Computed values

We ran DFT (LDA) on orthorhombic ZnMg3SeSTe2 (Pmm2, orthorhombic) ((1+1) SL) and found that its hole mass (harmonic mean over directions) is 0.574 m_e.
We ran MS2 on orthorhombic Pt3Rb2Se2S2 (Cmmm, orthorhombic) ((2+2) SL) and found that its hole mass (harmonic mean over directions) is 1.182 m_e.
We ran DFT-r2SCAN on orthorhombic SnCsClBr2 (Amm2, orthorhombic) and found that its hole mass (harmonic mean over directions) is 0.045 m_e.
We ran MS0 on triclinic Zn2SiGeP2Sb2 (P1, triclinic) ((1+1) SL) and found that its hole mass (harmonic mean over directions) is 0.188 m_e.